DFT results

| compound | space group | theory | remark | ΔH$_f$ [eV atom⁻¹] |
|---|---|---|---|---|
| Mn2Co4In3Ga3 | I4/mmm | DFT-r2SCAN | doubtful | 0.04 |
| trigonal GaIn$_5$Sb$_5$As | P3m1 | DFT-r2SCAN | - | -0.24 |
| rhombohedral potassium barium molybdenum oxide (K$_2$BaMo$_2$O$_8$) | R-3m | BEEF-vdW | doubtful: it includes the strain energy of another functional's geometry | -2.43 |
| rhombohedral IrCoGe$_2$Si$_2$ | R-3m | DFT-r2SCAN | - | -0.23 |
| cubic V$_6$IrGa intermetallic | Pm-3 | DFT-PBEsol | - | -0.38 |
| AlHfPd2 | P4/mmm | DFT-HSE06 | - | -0.87 |
| trigonal SnHfSe$_3$Te | P3m1 | r²SCAN+rVV10 | - | -0.85 |
| Ti2PtLiIn2 | P-6m2 | DFT-HSE06 | - | -0.38 |
| monoclinic Zn$_3$Mg$_3$S$_2$TeSe$_3$ | Cm | PET-MAD-S 1.6 (machine-learned potential) | - | -1.14 |
| Li2ZnGeS2Se2 | C2 | DFT (LDA) | - | -0.85 |
| CaZn2Al2 | I4/mmm | MS-PBEl | doubtful: it includes the strain energy of another functional's geometry | -0.28 |
| cubic Nb$_2$MoAu intermetallic | Fm-3m | DFT-HSE06 | - | 0.07 |